First-principles data

amorphous In-Ga-Zn oxide (In:Ga:Zn = 4:2:3), O atom (neighbours Zn at 1.98 Å (which has 4 O), Zn at 2.03 Å (4 O), In at 2.15 Å (5 O), In at 2.28 Å (4 O); 2.82 Å from the defect) at an O vacancy (charge 0; the missing O was bonded to 2 In and 2 Zn; nearest metals In at 2.1 Å, Zn at 2.1 Å, Zn at 2.6 Å, In at 3.2 Å and In at 3.5 Å), 1 eV broadening, energy scale calibrated to ZnO's measured peak | LAK with a full core hole on r2SCAN geometries (remark: not checked against measurements; a learned potential made the glass; it may ionize in a larger cell; includes a lasting rearrangement of the glass) | O K-edge absorption intensity at the top of peak 1 of 2 (as a cross section): 0.95 Mb | oxygen K-edge photoabsorption cross section at peak 2 of 2: 0.74 Mb
amorphous In-Zn-O with In:Zn = 1:1, O atom (neighbours Zn at 1.96 Å (which has 4 O), In at 2.02 Å (5 O), In at 2.14 Å (6 O)), quenched, defect-free, sample ID 1, 1 eV broadening applied, energy calibrant: measured ZnO peak | r2SCAN with half a core hole (remark: not checked against measurements; a learned potential made the glass) | O K-edge absorption intensity at the top of peak 1 of 3 (as a cross section): 0.97 Mb | oxygen K-edge photoabsorption cross section at peak 2 of 3: 0.95 Mb | σ$_{abs}$ at the 3rd of 3 O K-edge peaks: 0.77 Mb
amorphous InGaZnO4, mean spectrum of 8 random O atoms, defect-free, quenched sample 7, 1 eV broadening, energy scale calibrated to ZnO's measured peak | r2SCAN with a full core hole (remark: not checked against measurements; a learned potential made the glass) | O K-edge XAS cross section at the maximum of the sole peak: 0.89 Mb
amorphous In-Ga-Zn oxide (In:Ga:Zn = 5:1:6), O atom (neighbours Zn at 1.93 Å (which has 5 O), In at 2.16 Å (6 O), In at 2.22 Å (6 O), In at 2.41 Å (6 O)), defect-free, quenched sample 4, 1 eV broadening, energy scale calibrated to ZnO's measured peak | r2SCAN with half a core hole (remark: not checked against measurements; a learned potential made the glass) | O K-edge absorption intensity at the top of peak 1 of 3 (as a cross section): 1.11 Mb | oxygen K-edge photoabsorption cross section at peak 2 of 3: 1.08 Mb | σ$_{abs}$ at the 3rd of 3 O K-edge peaks: 0.40 Mb
am-Ga$_2$O$_3$, O atom (neighbours Ga at 1.86 Å (which has 4 O), Ga at 1.88 Å (4 O), Ga at 1.94 Å (6 O)), quenched, defect-free, sample ID 2, 1 eV broadening applied, energy calibrant: measured ZnO peak | r2SCAN with half a core hole (remark: not checked against measurements; a learned potential made the glass) | O K-edge absorption intensity at the top of peak 1 of 3 (as a cross section): 1.25 Mb | oxygen K-edge photoabsorption cross section at peak 2 of 3: 1.32 Mb | σ$_{abs}$ at the 3rd of 3 O K-edge peaks: 0.43 Mb
amorphous In-Ga-Zn-O (In:Ga:Zn = 4:1:1), O atom (neighbours Zn at 2.08 Å (which has 4 O), In at 2.09 Å (6 O), In at 2.11 Å (5 O), In at 2.21 Å (6 O)), quenched, defect-free, sample ID 3, 1 eV broadening applied, energy calibrant: measured ZnO peak | r2SCAN with a full core hole (remark: not checked against measurements; a learned potential made the glass) | O K-edge absorption intensity at the top of peak 1 of 2 (as a cross section): 1.28 Mb | oxygen K-edge photoabsorption cross section at peak 2 of 2: 0.78 Mb
amorphous In-Ga-Zn-O (In:Ga:Zn = 2:1:1), O atom (of a hydroxyl; neighbours Zn at 2.02 Å (which has 4 O), Zn at 2.09 Å (5 O), In at 2.17 Å (6 O); H at 0.996 Å; 1.0 Å from the defect) at interstitial H (charge +1; as a hydroxyl; nearest metals Zn at 2.4 Å, In at 2.6 Å, Zn at 2.6 Å, Ga at 2.7 Å and In at 2.8 Å), broadened by 1 eV, energy scale aligned to the experimental peak of ZnO | LAK with a full core hole on r2SCAN geometries (remark: not checked against measurements; a learned potential made the glass; includes a lasting rearrangement of the glass) | O K-edge absorption intensity at the top of peak 1 of 2 (as a cross section): 0.86 Mb | oxygen K-edge photoabsorption cross section at peak 2 of 2: 1.35 Mb
amorphous In-Ga-Zn-O (In:Ga:Zn = 2:1:2), O atom (of a hydroxyl; neighbours In at 2.12 Å (which has 6 O), Zn at 2.15 Å (5 O), In at 2.34 Å (6 O); H at 1.005 Å; 1.0 Å from the defect) at interstitial H (charge +1; as a hydroxyl; nearest metals In at 2.5 Å, In at 2.7 Å, In at 2.8 Å, Zn at 2.8 Å and In at 2.9 Å), broadened by 1 eV, energy scale aligned to the experimental peak of ZnO | r2SCAN with a full core hole (remark: not checked against measurements; a learned potential made the glass; includes a lasting rearrangement of the glass) | O K-edge absorption intensity at the top of peak 1 of 3 (as a cross section): 0.63 Mb | oxygen K-edge photoabsorption cross section at peak 2 of 3: 0.91 Mb | σ$_{abs}$ at the 3rd of 3 O K-edge peaks: 1.06 Mb
amorphous In-Ga-Zn-O (In:Ga:Zn = 2:2:1), O atom (neighbours Ga at 1.92 Å (which has 5 O), In at 2.05 Å (5 O), In at 2.12 Å (6 O)), quenched, defect-free, sample ID 4, 1 eV broadening applied, energy calibrant: measured ZnO peak | r2SCAN with a full core hole (remark: not checked against measurements; a learned potential made the glass) | O K-edge absorption intensity at the top of peak 1 of 4 (as a cross section): 1.09 Mb | oxygen K-edge photoabsorption cross section at peak 2 of 4: 0.74 Mb | σ$_{abs}$ at the 3rd of 4 O K-edge peaks: 0.72 Mb | O K-edge XAS peak cross-section (peak 4 of 4): 0.38 Mb
amorphous In-Ga-Zn-O (In:Ga:Zn = 1:3:2), O atom (neighbours Zn at 1.95 Å (which has 4 O), Zn at 2.04 Å (4 O), In at 2.10 Å (5 O), In at 2.14 Å (6 O)), quenched, defect-free, sample ID 2, 1 eV broadening applied, energy calibrant: measured ZnO peak | LAK with a full core hole on r2SCAN geometries (remark: not checked against measurements; a learned potential made the glass) | O K-edge absorption intensity at the top of peak 1 of 4 (as a cross section): 0.93 Mb | oxygen K-edge photoabsorption cross section at peak 2 of 4: 0.86 Mb | σ$_{abs}$ at the 3rd of 4 O K-edge peaks: 0.67 Mb | O K-edge XAS peak cross-section (peak 4 of 4): 0.39 Mb
amorphous In-Ga-Zn-O (In:Ga:Zn = 1:1:2), O atom (neighbours Ga at 1.89 Å (which has 4 O), Zn at 1.99 Å (4 O), In at 2.07 Å (5 O), Zn at 2.29 Å (5 O)), quenched, defect-free, sample ID 1, 1 eV broadening applied, energy calibrant: measured ZnO peak | r2SCAN with a full core hole (remark: not checked against measurements; a learned potential made the glass) | O K-edge absorption intensity at the top of peak 1 of 4 (as a cross section): 0.70 Mb | oxygen K-edge photoabsorption cross section at peak 2 of 4: 0.89 Mb | σ$_{abs}$ at the 3rd of 4 O K-edge peaks: 1.12 Mb | O K-edge XAS peak cross-section (peak 4 of 4): 0.51 Mb
amorphous In-Ga-Zn-O (In:Ga:Zn = 3:1:1), O atom (neighbours Ga at 1.92 Å (which has 4 O), Zn at 1.99 Å (4 O), In at 2.15 Å (5 O), In at 2.48 Å (6 O); 2.55 Å from the defect) at an O vacancy (charge 0; the missing O was bonded to 2 In, 1 Ga and 1 Zn; nearest metals In at 1.4 Å, Ga at 1.7 Å, Zn at 2.5 Å, In at 2.5 Å and In at 3.7 Å), broadened by 1 eV, energy scale aligned to the experimental peak of ZnO | r2SCAN with half a core hole (remark: not checked against measurements; a learned potential made the glass) | O K-edge absorption intensity at the top of peak 1 of 2 (as a cross section): 1.14 Mb | oxygen K-edge photoabsorption cross section at peak 2 of 2: 0.93 Mb